First-principles data

PtSb2 (P-3m1), (10-10) surface, 13.8 Å film
functional: PBE+D3(BJ)-ATM+SOC
workfunction: 4.52 eV

W2Mo3 (C2/m)
functional: PBEsol
min. internuclear distance: 2.718 Å

alpha-YAl3, neutral Al interstitial, supercell of 24 atoms, under aluminum-rich conditions
functional: PET-OMat-S (machine-learned potential)
energy of formation: 3.40 eV

In2Al3As5 (Cm), neutral missing As atom (next to 4 Al), pure-element reservoirs, 30-atom supercell
functional: PBEsol
energy of formation: 3.94 eV

beta-Si3N4 (P63/m), (0001) surface, 7.3 Å film
functional: r2SCAN
electron affinity (EA): 3.71 eV
measured: Si3N4 (amorphous): electron affinity 2 eV

WGeSi (C2/m), In substituting for Ge, 1 in 12
functional: PBEsol
density of states within about 0.4 eV of the Fermi energy: 0.223 states/eV per atom

BaSn (Cmcm), (001)-oriented surface, slab thickness = 7.1 Å
functional: SevenNet-l3i5 (machine-learned potential)
surface energy γ: 0.31 J m⁻²

MgZn3O4 (Amm2), (010) surface, 7.8 Å film
functional: AM05
surface energy γ: 2.98 J m⁻²

AlBNP (P-6m2), neutral missing P atom, +1.5% biaxial strain in the (0001) plane of the ordered structure, 48-atom supercell, referenced to the pure elements
functional: PBE+D3(BJ)
energy of formation: 6.19 eV

CdZnS2 (P3m1), S-site Te (next to 1 Cd and 3 Zn), substitution level 1/18
functional: PET-OMAD-S (machine-learned potential)
substitution energy: 0.75 eV

Cd (I4/mmm), (001)-oriented surface, slab thickness = 4.3 Å
functional: PBEsol
remark: doubtful
density of states within about 0.2 eV of the Fermi energy: 0.542 states/eV per atom

WSeTe (P6_3mc)
functional: r2SCAN+D3(BJ)
a-axis length: 3.414 Å
cell length c: 13.56 Å